Simulation summary

Task: estimate the DFT-r2SCAN result for MnAu (Pm-3m, no. 221) (in the NiMn lattice).
Answer: density of states N(E) averaged over approximately EF ± 0.2 eV 0.522 states/eV per atom, average band velocity magnitude at EF 7.042 10⁵ m/s, degree of spin polarisation around EF -51.65 %, G_VRH 75.58 GPa, modulus of elasticity (Hill average) 213.7 GPa and C11 428.0 GPa